DFT results

## Sr₂MgSn(110) slab (Fm3̄m), 17.0 Å film
HISS results
calculated band gap: 0.00 eV

## TaNiP(010) slab (Pnma), 5.3 Å film
HSE06 hybrid DFT results
calculated band gap: 0.00 eV